First-principles data

oxygen atom at a regular site near the amorphous HfO2/amorphous In3GaZn2O8 interface, 1.6 Å into the amorphous In3GaZn2O8 from interface 2, total charge +1, reaction: O-H → H on another O, sought towards the channel's middle; r2SCAN (remark: one path at one site in one model; the end is hardly a minimum; the reactants have a lower arrangement; the products have a lower arrangement; only H's modes are counted, with one too many at the saddle; not checked against measurements); zero-point correction to the forward barrier (with hydrogen) -0.072 eV; zero-point correction to the forward barrier (with deuterium) -0.051 eV; zero-point correction to the reverse barrier (with hydrogen) -0.047 eV; zero-point correction to the reverse barrier (with deuterium) -0.033 eV; zero-point correction to the reaction energy (with hydrogen) -0.026 eV; zero-point correction to the reaction energy (with deuterium) -0.018 eV
a Si dangling bond (backed by three Si) near the interface of SiO2 on Si(001) (model 3), 0.8 Å into the Si from interface 2, total charge +1, reaction: Si-H + H on an anion → bare Si + H2; r2SCAN (remark: one path at one site in one model; the H2 is bound to the site; the reactants have a lower arrangement; only H's modes are counted; the same calculation in HSE06 missed its lab check); zero-point correction to the forward barrier (with hydrogen) -0.118 eV; zero-point correction to the forward barrier (with deuterium) -0.084 eV; zero-point correction to the reverse barrier (with hydrogen) -0.005 eV; zero-point correction to the reverse barrier (with deuterium) -0.003 eV; zero-point correction to the reaction energy (with hydrogen) -0.114 eV; zero-point correction to the reaction energy (with deuterium) -0.080 eV